Computed values

r2SCAN run on Y2Fe2Al [Immm, no. 71] finished: shear modulus μ = 36 GPa, Young's modulus = 91 GPa